Calculated properties

| crystal | space group | system | method | remark | result |
|---|---|---|---|---|---|
| Sr2P | R-3m, rhombohedral | - | vdW-DF | - | density of states N(E) averaged over approximately EF ± 0.2 eV 0.371 states/eV per atom; Fermi-surface average of vF 4.750 10⁵ m/s |
| Hf6InN | R-3, rhombohedral | - | r2SCAN+SOC | - | density of states N(E) averaged over approximately EF ± 0.2 eV 0.731 states/eV per atom |
| Au3Cu2 | C2/m, monoclinic | (001) slab, 8.9 Å film | r2SCAN+SOC | doubtful: the k-mesh, or the interpolation on it, may be too coarse | density of states N(E) averaged over approximately EF ± 0.2 eV 0.264 states/eV per atom |
| HfZrCN | I-4m2, tetragonal | - | PBEsol | - | density of states N(E) averaged over approximately EF ± 0.2 eV 0.231 states/eV per atom; Hill-averaged shear modulus GH 193.9 GPa; E_VRH 466.3 GPa; C11 567.5 GPa; C12 109.9 GPa; C13 106.2 GPa |
| RhPdBi4 | P4/mmm | (101) surface, 15.4 Å film | HSE06 | - | density of states N(E) averaged over approximately EF ± 0.2 eV 0.481 states/eV per atom |
| Sc8C2N3 | C2/m, monoclinic | (110) slab, 11.0 Å film | r²SCAN | - | density of states N(E) averaged over approximately EF ± 0.2 eV 0.769 states/eV per atom |
| ZrIn2Al | I4/mmm | (100) surface, 6.2 Å film | r²SCAN | - | density of states N(E) averaged over approximately EF ± 0.2 eV 0.631 states/eV per atom |
| CaNbBi2O8 | Cmmm | (010) surface, 3.6 Å film | HSE12 | - | density of states N(E) averaged over approximately EF ± 0.2 eV 0.431 states/eV per atom |
| InAu2SnBi | C2/m, monoclinic | (010) slab, 4.4 Å film | LDA | doubtful | density of states N(E) averaged over approximately EF ± 0.2 eV 0.406 states/eV per atom |
| VPd2Ag | P4/mmm | (110) surface, 5.9 Å film | HSE06 | - | density of states N(E) averaged over approximately EF ± 0.2 eV 0.671 states/eV per atom |
| delta′-Ti2N | - | (101) slab, 14.9 Å film | r²SCAN | - | density of states N(E) averaged over approximately EF ± 0.2 eV 0.638 states/eV per atom |
| Sr2LaF8 | Immm, orthorhombic | (001) slab, 18.2 Å film | HSE06 | - | density of states N(E) averaged over approximately EF ± 0.2 eV 0.312 states/eV per atom |
| MgRuIrSn | F-43m, cubic | (110) slab, 4.4 Å film | PBEsol | - | density of states N(E) averaged over approximately EF ± 0.2 eV 1.103 states/eV per atom |
| Fe2Pt3Ni | P4/mmm | (101) surface, 10.4 Å film | HSE06 | - | density of states N(E) averaged over approximately EF ± 0.2 eV 0.422 states/eV per atom; spin polarization near the Fermi level -38.04 %; maximum site-projected spin moment 3.594 μ_B |
| Nb6Mo5Ge | Immm, orthorhombic | (001) slab, 13.5 Å film | HSE06 | - | density of states N(E) averaged over approximately EF ± 0.2 eV 0.560 states/eV per atom |
| MnFeCoNi | I-4m2, tetragonal | (100) slab, 5.2 Å film | HSEsol | - | density of states N(E) averaged over approximately EF ± 0.2 eV 0.197 states/eV per atom; spin polarization near the Fermi level 26.54 %; maximum site-projected spin moment 4.193 μ_B |